PBEsol predicts that Ag2CuIn (Imm2) has a bulk modulus of 112 GPa.